DFT-r2SCAN gives CsKAgF₅ (Pmm2) (periodic 2/2 multilayer) an average nearest-neighbor distance around K (CN = 10) of 2.980 Å.